monoclinic ZrO2 (space group P21/c), Cl on O's site next to Y on Zr's site, charge +1, spin 1/2, on the O site with 3 Zr at a mean 2.09 Å, about C1 symmetry
functional: r²SCAN on HSE06 geometries
remark: this charge is never the stable one
net spin on all the Cl atoms: 0.15 electrons
net spin on all the O atoms: 0.87 electrons
net spin on all the Y atoms: 0.00 electrons
net spin on all the Zr atoms: -0.01 electrons